Simulation summary

## ordered Hf₀.₅Zr₀.₅O₂ in Cmmm, orthorhombic, (100) face, film 6.8 angstroms in thickness
PBE results
calculated E_g (direct): 4.034 eV